{"formula": "amorphous oxide with a metal composition of In:Ga:Zn = 3:1:2", "case": "O atom (bonded to 2 In and 2 Zn; 3.52 Å from the defect) at interstitial H (charge -1; as H on metal; nearest metals In at 1.8 Å, In at 2.0 Å, In at 2.8 Å, In at 3.0 Å and In at 3.4 Å)", "xc": "HSE06 on r²SCAN geometries", "remark": "such values missed their lab check; a learned potential made the glass; usually not the lowest form at this charge; includes a lasting rearrangement of the glass", "quadrupole coupling C_Q of ¹⁷O [MHz]": -1.69}
{"formula": "amorphous oxide with a metal composition of In:Ga:Zn = 2:1:1", "case": "O atom (bonded to 2 In and 1 Ga; 2.96 Å from the defect) at an O vacancy holding one H (charge +1; as H on metal; the missing O was bonded to 3 In and 1 Ga; nearest metals In at 2.0 Å, Ga at 2.0 Å, In at 2.7 Å, In at 3.3 Å and Ga at 3.6 Å)", "xc": "r²SCAN", "remark": "such values missed their lab check; a learned potential made the glass", "quadrupole coupling C_Q of ¹⁷O [MHz]": 4.44, "field-gradient asymmetry η": 0.34}
{"formula": "amorphous In-Ga-Zn oxide (In:Ga:Zn = 4:1:1)", "case": "O atom (bonded to 3 In; 3.38 Å from the defect) at interstitial H (charge -1; as H on metal; nearest metals In at 1.9 Å, In at 2.1 Å, In at 2.9 Å, In at 3.0 Å and Zn at 3.4 Å)", "xc": "LAK on r²SCAN geometries", "remark": "such values missed their lab check; a learned potential made the glass; usually not the lowest form at this charge", "quadrupole coupling C_Q of ¹⁷O [MHz]": 3.01}
{"formula": "amorphous indium zinc oxide with an atomic In:Zn ratio of 1:3", "case": "O atom (bonded to 2 In and 2 Zn; 3.56 Å from the defect) at interstitial H (charge +1; as a hydroxyl; nearest metals Zn at 2.1 Å, Zn at 2.4 Å, In at 2.6 Å, In at 2.7 Å and Zn at 2.7 Å)", "xc": "r²SCAN", "remark": "such values missed their lab check; a learned potential made the glass; includes a lasting rearrangement of the glass", "quadrupole coupling C_Q of ¹⁷O [MHz]": 3.07, "field-gradient asymmetry η": 0.33}
{"formula": "low-density a-InGaZnO4 model with ρ = 5.24 g·cm⁻³", "case": "O atom (bonded to 1 Ga and 2 Zn at 1.82 to 1.97 Å), undefected host, quenched structure no. 7", "xc": "r²SCAN with semicore states", "remark": "such values missed their lab check; a learned potential made the glass", "quadrupole coupling C_Q of ¹⁷O [MHz]": 4.85}
{"formula": "amorphous oxide with a metal composition of In:Ga:Zn = 1:1:4", "case": "O atom (bonded to 4 Zn; to 3 Zn without the defect; 3.12 Å from the defect) at an O vacancy holding two H (charge +2; as one H on metal and a hydroxyl; the missing O was bonded to 4 Zn; nearest metals Zn at 2.0 Å, Zn at 2.3 Å, Zn at 2.3 Å, Zn at 2.3 Å and Zn at 3.5 Å)", "xc": "r²SCAN", "remark": "such values missed their lab check; a learned potential made the glass", "quadrupole coupling C_Q of ¹⁷O [MHz]": -3.95, "field-gradient asymmetry η": 0.76}
{"formula": "amorphous indium gallium oxide with an atomic In:Ga ratio of 1:5", "case": "O atom (bonded to 1 In and 2 Ga; 2.46 Å from the defect) at an O vacancy holding two H (charge +2; as one H on metal and a hydroxyl; the missing O was bonded to 1 In and 3 Ga; nearest metals Ga at 1.9 Å, Ga at 2.2 Å, Ga at 2.3 Å, In at 2.5 Å and Ga at 3.6 Å)", "xc": "LAK on r²SCAN geometries", "remark": "such values missed their lab check; a learned potential made the glass", "quadrupole coupling C_Q of ¹⁷O [MHz]": 4.78}
{"formula": "amorphous oxide with a metal composition of In:Ga:Zn = 4:2:3", "case": "O atom (bonded to 2 In and 2 Zn at 1.96 to 2.22 Å), undefected host, quenched structure no. 2", "xc": "HSE06 on r²SCAN geometries", "remark": "such values missed their lab check; a learned potential made the glass", "quadrupole coupling C_Q of ¹⁷O [MHz]": -1.56}